Computed values

When a single N atom inserted into amorphous Ta4N (in one cell, at the highest saddle of the easiest endless path, with nearby atoms Ta 1.96, Ta 2.00, Ta 2.20, Ta 2.26, Ta 2.31 Å away, without zero-point energy) is calculated with r²SCAN (remark: not checked against measurements; exchange with the host's own atoms wasn't searched, and may be easier; for H in metallic glasses such barriers are mostly above the measured ones; a learned potential made the glass), the activation energy of permeation (per atom, from N2 gas) is -0.92 eV and the activation energy of diffusion is 1.89 eV.